Computed values

r²SCAN+rVV10 gives the reaction Ru(tmm)(CO)3 → Ru(tmm)(CO)2* + CO* (Ru(tmm)(CO)3 = tricarbonyl(trimethylenemethane)ruthenium) at a full inhibitor layer of aniline (bound by aniline → C6H6N* + ½ H2; 1.9 per nm²), less one molecule per cell, on Ru(0001) (clean surface) (lateral cell area: 1.57 nm²) a shorter forming-or-breaking Ru-C distance at the TS of 1.89 Å and a reacting Ru-C distance at the transition state (longer of two) of 2.36 Å.
r²SCAN+rVV10 gives the reaction Ru(tmm)(CO)3 → Ru(tmm)(CO)2* + CO* (Ru(tmm)(CO)3 = tricarbonyl(trimethylenemethane)ruthenium) at a full inhibitor layer of (dimethylamino)trimethylsilane (bound by SiMe3(NMe2) → SiC5H14N* + ½ H2; 2.0 per nm²) on bare W(110) (1.48 nm² cell) (remark: the inhibitors move aside, over an unknown barrier) a Ru–C distance between the reacting atoms in the transition state of 1.93 Å, a Ru–W distance between the reacting atoms in the transition state of 3.61 Å and a C–W distance between the reacting atoms in the transition state of 2.77 Å.